First-principles data

Mn2AsPS6, sheet, +3% biaxial strain in its plane by HSE06 hybrid DFT (remark: doubtful) → vacuum work function 6.17 eV
Ga$_{2}$Te$_{2}$S, sheet, cell parameters taken from In$_{2}$Te$_{2}$S by DFT (PBE) → vacuum work function 5.42 eV
TiSeTe, sheet, on the lattice of HfSeTe by DFT (PBEsol) (remark: doubtful) → vacuum work function 5.00 eV
ordered MoZrSe$_{1.5}$Te$_{2.5}$, sheet by r2SCAN meta-GGA (remark: doubtful) → vacuum work function 4.72 eV
TiSe2, sheet by revPBE (remark: doubtful) → vacuum work function 5.34 eV
VTe$_{2}$ (vanadium ditelluride), sheet, cell parameters taken from MoTe$_{2}$ by DFT (PBEsol) → vacuum work function 5.02 eV
AgGaSSe, sheet, cell parameters taken from InGaSSe by DFT (PBE) (remark: doubtful) → vacuum work function 5.37 eV
VOBr, sheet, +4% biaxial strain in its plane by revPBE → vacuum work function 5.30 eV